ZnSO4 (Pna21); HSE06 with spin-orbit coupling where it matters, over all directions; average electron effective mass 0.49 mₑ